r2SCAN run on DyVO4 in Pbcn finished: enthalpy of formation = -3.27 eV per atom
PBEsol run on Y₃Zr₃CoSb₂ in #189 (remark: the magnetic order is undecided) finished: maximum on-site magnetic moment = 0.16 μ_B, net magnetization = 0.05 T, abs(P(EF)) = 8 %
r2SCAN run on SrCrCoPdP₃ in #7 finished: maximum on-site magnetic moment = 2.42 μ_B, net magnetization = 0.00 T, abs(P(EF)) = 0.00 %
r2SCAN run on Co₃B₂ in #127 finished: maximum on-site magnetic moment = 1.60 μ_B, net magnetization = 1.13 T, abs(P(EF)) = 51 %, E(lowest non-FM order) − E(FM) = 52 meV per magnetic atom
r2SCAN run on BaY₂O₄ in #227 finished: net magnetic moment μ = 0.00 μB/atom
r2SCAN run on Nb2Mn3Al in P63/mmc, (10-11) surface finished: surface energy γ = 2.37 J m-2
r2SCAN run on W3SiN6 in P-6m2 finished: calculated density = 9.85 g/cm3, E_hull (compound itself excluded from the hull) = 113 meV atom⁻¹, E_coh = 6.36 eV per atom, density of states at the Fermi level = 0.13 per eV per atom
r²SCAN+rVV10 run on GaSb₂ in #166 finished: calculated density = 5.66 g/cm3, E_hull (compound itself excluded from the hull) = 220 meV atom⁻¹, E_coh = 2.79 eV per atom, density of states at the Fermi level = 0.20 per eV per atom